DFT results

We ran DFT (r2SCAN) on Eu2RhIr3 (R-3m) and found that its Eu magnetic moment is 6.69 μ_B, its Rh magnetic moment is -0.26 μ_B and its Ir magnetic moment is -0.41 μ_B.

We ran DFT (r2SCAN) on orthorhombic FeNiCu (Imm2) and found that its Fe magnetic moment is 3.04 μ_B, its Ni magnetic moment is 0.68 μ_B and its Cu magnetic moment is 0.07 μ_B.

When orthorhombic AgMnTiS4 (Imma) is calculated with DFT (r2SCAN), the Ag magnetic moment is -0.04 μ_B, the Mn magnetic moment is 3.74 μ_B and the Ti magnetic moment is 0.24 μ_B.

We ran r²SCAN+U on CaBiCrO5 (P21/c) and found that its Cr magnetic moment is 0.79 μ_B.

When tetragonal Ce2CdZnAs2O2 (P-4m2) is calculated with DFT (r2SCAN), the Ce magnetic moment is 0.93 μ_B.

We ran DFT (r2SCAN) on cubic YTiZn4 (F-43m) and found that its Y magnetic moment is 0.28 μ_B and its Ti magnetic moment is 1.60 μ_B.

We ran r²SCAN+U on Cu2Mn3Cr(PO4)6 (P1) and found that its Cr magnetic moment is 2.38 μ_B.

We ran DFT (r2SCAN) on tetragonal Ni6Zn2N (P4/mmm) and found that its N magnetic moment is 0.07 μ_B.

We ran DFT (r2SCAN) on NiPd6Zn2 (P42/mnm) and found that its Ni magnetic moment is 1.08 μ_B.

We ran r²SCAN+rVV10 on monoclinic Y3CoBi (P21/m) and found that its Co magnetic moment is 1.41 μ_B and its Bi magnetic moment is -0.03 μ_B.

We ran DFT (r2SCAN) on monoclinic Ce2P3N7 (C2/c) and found that its Ce magnetic moment is 0.94 μ_B.

When Fr2NpCl6 (Fm-3m) is calculated with r²SCAN+rVV10, the Np magnetic moment is 2.86 μ_B.